Calculated properties

When ferberite (FeWO4) (P2/c) (+2.25% biaxial strain in the (001) plane) is calculated with HSE06, the magnetization M is 0.67 μ_B/atom.